- calcium nitride fluoride (Ca2NF) in Fd-3m, (001) facet, d_slab = 9.9 Å: r2SCAN meta-GGA electron affinity 1.3 eV
- In3AlSb4 in P3m1, (11-20) surface, 9.1 Å film: DFT (PBEsol) electron affinity 3.9 eV
- PdSnSe4 in C2/m, 2D slab, 1L: HSE06+D3 electron affinity 5.0 eV
- Ba2BiSbO6 in C2/m, (010) surface, 9.0 Å film: HISS electron affinity 3.5 eV
- BiSbTe2Se, 2D slab: r2SCAN meta-GGA electron affinity 4.6 eV
- ZrS2Br2, 2D slab: r2SCAN meta-GGA electron affinity 4.6 eV
- K2Pd3Te4 in Fmmm, (110) surface, 11.4 Å film: PBEsol+SOC electron affinity 4.2 eV
- Y2V2O7 in C2/m, (110) facet, d_slab = 5.3 Å: r2SCAN meta-GGA electron affinity 3.4 eV
- BeCdSSe in P3m1, (11-20) facet, d_slab = 13.3 Å: HSE06 hybrid DFT electron affinity 3.2 eV
- rhombohedral NdOF in R-3m, (0001) surface, 13.0 Å film: DFT (PBEsol) (remark: doubtful: the run may have ended in a false, metastable or unconverged electronic or spin state) electron affinity 3.8 eV
- calcium tungsten oxide (CaWO4) in I41/amd, (100) facet, d_slab = 3.7 Å: r2SCAN+rVV10 electron affinity 2.6 eV
- BaSrCl4 in R-3m, (11-20) surface, 5.0 Å film: rMS-RPBEl electron affinity 1.1 eV
- CsTiSeS2 in P-1, (100) facet, d_slab = 5.4 Å: HSEsol+SOC electron affinity 3.3 eV
- Zr2PtGe2 in P4/mbm, (100) facet, d_slab = 6.5 Å: HSE06 hybrid DFT electron affinity 3.4 eV
- BaIrP in Cmce, (010) surface, 7.7 Å film: HSE06 hybrid DFT (remark: doubtful) electron affinity 3.8 eV
- Na2SrCoO4 in I-4, (100) facet, d_slab = 8.5 Å: r2SCAN+rVV10 electron affinity 5.0 eV
- pyrite-type PbO2 in Pa-3, (110) surface, 5.7 Å film: SG4 electron affinity 6.2 eV
- InAlTe2 in R3m, (11-20) facet, d_slab = 8.1 Å: DFT (PBEsol) electron affinity 4.4 eV
- CdAl4Sb4S in R3m, (11-20) facet, d_slab = 4.3 Å: mBEEF electron affinity 3.7 eV
- TiP2S6 in R3, 2D slab, 1L: EV93 electron affinity 4.6 eV
- Cs2ScCoBr6 in P-3m1, (10-10) facet, d_slab = 19.7 Å: r2SCAN meta-GGA electron affinity 2.4 eV
- Sc4TiO4Se4 in C2/m, (110) surface, 10.1 Å film: AM05 electron affinity 4.9 eV
- WMoAl2N4 in P3m1, (11-20) facet, d_slab = 4.5 Å: HSE06 hybrid DFT electron affinity 3.1 eV
- Ba2CaS3 in Immm, (100) facet, d_slab = 8.6 Å: HLE17 electron affinity 2.0 eV